Computed values

Zr2O (space group P42/mnm) was studied in r2SCAN+D3(BJ)-ATM, where its formation energy equals -2.0 eV/atom.
the (100) Au₃Pd₂Sn₂ surface (space group C2/m) (9.2 Å thin film) was studied in LDA, where its work function equals 4.8 eV.
MgLaSn (space group I4/mmm) was studied in r²SCAN (remark: doubtful: the average over energy may be far from the value at the Fermi level itself, and can even change the other way), where its density of states within about 0.4 eV of the Fermi level equals 0.451 states/eV per atom.
Neutral V_Hf (site 2 of 2) in Co₂Hf₃Ni₂Si₅ (space group Pmm2) (vs. pure elements, 24 atoms/cell) was studied in HSE06 (remark: doubtful: it includes the strain energy of another functional's geometry), where its formation energy equals 1.8 eV.
Within HSE12s, the (112̄0) CGeV₂ surface (space group R3m) (4.4 Å thin film) is found to have a work function of 4.1 eV.
A (001) slab of barium titanate (BaTiO₃) (space group P2₁/m) (18.9 Å thin film) was studied in PBEsol, where its surface energy equals 0.4 J/m2.
the (100) CoSn₄ surface (space group P4/nbm) (12.4 Å thin film) was studied in PET-OMat-S (machine-learned potential), where its surface energy equals 0.7 J/m2.
Neutral V_Ag in AgCa₂NRh (space group P4/mmm) (supercell size: 30 atoms) was studied in r²SCAN, where its mean outward shift of the defect site's first shell of neighbours equals -0.001 Å and its largest shift of a host atom equals 0.019 Å.
Within r²SCAN, Mg3ZrCu4 (space group R-3m) is found to have a formation energy of -0.1 eV/atom.
Within LDA (VWN), Nb_Sn in cobalt distannide (CoSn₂) (space group I4/mcm) (Nb doping level: 25%) is found to have a density of states within about 0.4 eV of the Fermi level of 0.736 states/eV per atom.
Within PBEsol, neutral V_Sc (site 1 of 2) in InN₇Sc₄Y₂ (space group C2/m) (vs. pure elements, 42 atoms/cell) (remark: doubtful) is found to have a formation energy of 9.5 eV.
the (100) CoGe₂Zr₃ surface (space group Pnma) (16.0 Å thin film) was studied in HSEsol (remark: doubtful: it includes the strain energy of another functional's geometry), where its surface energy equals 1.9 J/m2.